Calculated properties

A neutral vacancy on the lanthanum sublattice (V(La)) (site 2 of 2) in trigonal La3FeAl2O9 (P-3m1, No. 164) (45-atom cell, chemical potentials of the pure elements) was studied in hybrid DFT (HSE06) (remark: doubtful: it includes the strain energy of another functional's geometry), where its energy of formation equals 12.61 eV. A neutral niobium-on-titanium antisite (Nb(Ti)) (site 2 of 2) in rhombohedral Ti2HfNb2C5 (R3m, No. 160) (40-atom cell, chemical potentials of the pure elements) was studied in OFR2 (remark: doubtful: it includes the strain energy of another functional's geometry), where its energy of formation equals 0.48 eV. Neutral interstitial hydrogen (H(i)) in monoclinic CaNi4Al8 (C2/m, No. 12) (26-atom cell, chemical potentials of the pure elements) was studied in DFT (r2SCAN), where its energy of formation equals 0.20 eV. Within DFT (PBEsol), a neutral vacancy on the aluminum sublattice (V(Al)) (3-fold site) in hexagonal ErAl3C3 (P63/mmc, No. 194) (42-atom cell, chemical potentials of the pure elements) is found to have an energy of formation of 5.77 eV. A neutral vacancy on the tellurium sublattice (V(Te)) (site 2 of 2) in rhombohedral La8Ge3AsTe4 (R-3m, No. 166) (32-atom cell, chemical potentials of the pure elements) was studied in DFT (PBEsol), where its energy of formation equals 4.06 eV. A neutral vacancy on the nickel sublattice (V(Ni)) in tetragonal Ca2MgNi2 (P4/mbm, No. 127) (30-atom cell, chemical potentials of the pure elements) was studied in hybrid DFT (HSE06) (remark: doubtful: it includes the strain energy of another functional's geometry), where its energy of formation equals 0.08 eV. Within DFT (LDA), a neutral Ga vacancy (site 3 of 3) in Ga3Al2N2As3 (Cm) (40-atom cell, from the pure elements) (remark: doubtful: it includes the strain energy of another functional's geometry) is found to have an energy of formation of 2.17 eV. Within hybrid DFT (HSE06), a neutral tantalum-on-molybdenum antisite (Ta(Mo)) in trigonal ordered TaW1.5Mo0.5N3 (P3m1, No. 156) (48-atom cell, chemical potentials of the pure elements) (remark: doubtful: it includes the strain energy of another functional's geometry) is found to have an energy of formation of -1.76 eV. A neutral S vacancy (next to 3 Sn) in SnPt2S2Se4 (P3m1) (36-atom cell, from the pure elements) was studied in HSE06+D3(BJ) (remark: doubtful: it includes the strain energy of another functional's geometry), where its energy of formation equals 2.16 eV. Within MACE-MPA-0 (machine-learned potential), a neutral Cu vacancy in CaYCu2Ge2 (P-3m1) (24-atom cell, from the pure elements) (remark: doubtful: it relaxed to a cell whose proportions differ from the given one's by over 8%) is found to have an energy of formation of 0.98 eV. A neutral antimony interstitial (Sb(i)) in monoclinic ordered In0.75Ga0.25Sb (C2, No. 5) (24-atom cell, chemical potentials of the pure elements) was studied in r2SCAN+SOC (remark: doubtful: it includes the strain energy of another functional's geometry), where its energy of formation equals 1.07 eV. A neutral Ba vacancy (next to 6 As and 8 Pd) in Ba2Pd3As3 (Immm) (32-atom cell, from the pure elements) was studied in PET-MAD-S 1.6 (machine-learned potential), where its energy of formation equals 4.18 eV.